DFT results

When TiTaCu(100) (space group P4/nmm) (t_film = 6.4 Å) is calculated with MACE-MPA-0 (machine-learned potential), the γ_surf is 2.05 J/m2.
We ran N12-SX on the (11-20) surface of BeCd4SSe4 (space group R3m) (8.2 Å film) (remark: doubtful: it includes the strain energy of another functional's geometry) and found that its γ_surf is 0.20 J/m2.
When a neutral magnesium antisite on the germanium site (Mg_Ge) in BaMg4GeSi2 (space group P4/mmm) (vs. pure elements, 32 atoms/cell) is calculated with PET-MAD-S 1.6 (machine-learned potential), the formation enthalpy is 2.80 eV.
We ran PBEsol+D3 on the (110) surface of BeH2 (beryllium hydride) (space group I-42d) (t_film = 11.1 Å) and found that its ionization potential (IP) is 7.33 eV.